Computed values

Compound; Case; Theory; Remark; Result
amorphous gallium zinc oxide with an atomic Ga:Zn ratio of 5:1; Ga atom (bonded to 4 O at 1.82 to 1.91 Å), pristine, quenched model 4; LAK on r2SCAN geometries; "such values missed their lab check; a learned potential made the glass"; quadrupole coupling C_Q of ⁷¹Ga 15.8 MHz
ZB gallium arsenide; Ga on the As site, N↑ − N↓ equivalent to 3 μB at q = +1 and 2 μB at q = 0; r2SCAN; "the spin is unsure; one charge would lose its carrier to a band; such barriers missed their lab check, and real ones can be far lower"; classical capture barrier from the configuration-coordinate curves (hole capture at charge 0) 0.10 eV
TaCl5 adsorbed on bare rutile TiO2(110); coverage 0.87 per nm², reacted: split into TaCl4 (on O and Ti) and Cl (on Ti), 1 Ta-Cl bond opened; ωB97M-V//r2SCAN+rVV10; "not checked against measurements; depends on the slab's thickness; other products may be lower"; reactive adsorption energy from the gas (negative if exothermic) -2.82 eV
transition state of the gas-phase reaction Hf(CH3O)(MeCp)2(CH3) + cyclo[OSiH2OSiH2OSiH2] → Hf(OSiH2OSiH2OSiH2CH3)(CH3O)(MeCp)2; "singlet path; second reactant: a molecular model of a siloxane ring of three Si; surface modeled: silica"; ωB97X-D3(BJ); -; "magnitude of the imaginary frequency 117 cm-1; total Hirshfeld charge on the first reactant's atoms 0.14 e"
pristine (0001) surface of hexagonal La2O3; ordered monolayer of the sulfonic acid C8H18O3S (R-SO3H → RSO3* + H*, R = octyl, H* on a surface anion), 2.99 × 10¹⁴ molecules/cm², 2 per cell; rev-vdW-DF2; includes a rearrangement of the surface; "number of gauche bonds in the tails 0 per cell; mean number of bonds to the surface 4 per molecule; mean bond length from the molecule's O to the surface's La 2.81 Å"
wurtzite aluminum nitride; Os substitutional on Al, charge -2, spin 3/2, about C3v symmetry, nucleus: Al with 4 N at 1.83 to 1.92 Å, 3.09 Å from the atom with the most spin, mean of 6 alike; PBEsol on HSE06 geometries; the isotropic part lacks core polarization; "isotropic ²⁷Al hyperfine coupling a -0.59 MHz; axial ²⁷Al hyperfine coupling b (A∥ = a + 2b) 0.68 MHz"
a-In-Ga-O (In:Ga = 1:2) containing an O_i defect; -; HSE06; "a learned potential made the glass; not checked against measurements; it may sooner change its charge at most sites; a lower hop is often missed"; standard deviation over sites of the lowest single-hop barrier (charge 0, the O-O bond passes to another pair of O) 0.20 eV
interstitial H in amorphous In2O3; 180-atom sample no. 7, Fermi level at the conduction band minimum, against ½H2; HISS; "a learned potential made the glass; the activation energy is too high, to judge by measurements"; lowest formation energy plus long-range migration barrier (charge +1) 0.08 eV